Simulation summary

[r²SCAN+rVV10] antipolar orthorhombic (Pbca) ZrO2 with Y on 12.5% of the cation sites and compensating vacancies on 3.12% of the O sites, with the dopants filling adjacent cation planes in turn, normal to the polar phase's b axis, stress-free, Zr28Y4O62 cell: shortest edge of the pseudocubic cell = 5.089 Å, middle edge of the pseudocubic cell = 5.130 Å, longest edge of the pseudocubic cell = 5.254 Å
[HSE06] monoclinic P21/c ZrO₂ with 3.12% Si substitution on the cation sublattice and 3.12% uncompensated vacancies on the O sublattice, stress-free, one quasi-random Zr31SiO62 cell (remark: not checked against measurements): shortest edge of the pseudocubic cell = 5.157 Å, middle edge of the pseudocubic cell = 5.173 Å, longest edge of the pseudocubic cell = 5.329 Å